{"compound": "reaction Mo(PF3)6* → Mo(PF3)5* + PF3* on Si-terminated tetragonal MoSi2(112) precovered with 1.8 PF3 per nm²", "system": "supercell area of 1.65 nm²", "method": "rev-vdW-DF2", "remark": "counts from the reactant's rearranged layer", "d_TS(Mo-P), breaking bond [Å]": 3.52, "imaginary frequency of the transition state (magnitude, rigid slab) [cm⁻¹]": 44, "net Bader charge of the adsorbate at the transition state [e]": -0.33, "zero-point energy contribution to the forward activation barrier [eV]": -0.05}
{"compound": "elementary step Mo(NH3)P(PF3)3* → Mo(NH3)P(PF3)2* + PF3* on the Mo/N termination of β-Mo2N(001)", "method": "rev-vdW-DF2", "d_TS(Mo-P), breaking bond [Å]": 3.17, "imaginary frequency of the transition state (magnitude, rigid slab) [cm⁻¹]": 97, "net Bader charge of the adsorbate at the transition state [e]": -0.98, "zero-point energy contribution to the forward activation barrier [eV]": -0.05}